DFT results

[HSE06 on r2SCAN geometries] amorphous In-Zn-O with In:Zn = 2:1, O atom (neighbours Zn at 1.94 Å (which has 4 O), Zn at 1.95 Å (4 O), In at 2.01 Å (5 O); 2.44 Å from the defect) at an O vacancy holding two H (charge 0; as two H on metals; the missing O was bonded to 1 In and 2 Zn; nearest metals Zn at 2.0 Å, In at 2.1 Å, Zn at 2.3 Å, In at 3.4 Å and In at 3.4 Å) (remark: such values missed their lab check; a learned potential made the glass): electric quadrupole coupling constant C_Q of the O-17 nucleus = 5.58 MHz, EFG asymmetry parameter η = 0.55
[LAK on r2SCAN geometries] amorphous 1:2:1 indium-gallium-zinc oxide, O atom (bonded to 2 In and 1 Ga at 1.85 to 2.11 Å), melt-quench model no. 6, without defects (remark: such values missed their lab check; a learned potential made the glass): electric quadrupole coupling constant C_Q of the O-17 nucleus = 3.50 MHz
[LAK on r2SCAN geometries] amorphous Ga-Zn-O with Ga:Zn = 5:1, O atom (bonded to 3 Ga; 3.03 Å from the defect) at an O vacancy holding one H (charge -1; as H on metal; the missing O was bonded to 3 Ga; nearest metals Ga at 1.5 Å, Ga at 1.5 Å, Ga at 1.8 Å, Ga at 3.3 Å and Ga at 3.5 Å) (remark: such values missed their lab check; a learned potential made the glass; metals trap two of the electrons): electric quadrupole coupling constant C_Q of the O-17 nucleus = 3.62 MHz
[r2SCAN with semicore states] amorphous In-Ga-O with In:Ga = 1:2, O atom (bonded to 2 In and 1 Ga at 1.84 to 2.18 Å), melt-quench model no. 8, without defects (remark: such values missed their lab check; a learned potential made the glass): electric quadrupole coupling constant C_Q of the O-17 nucleus = 5.84 MHz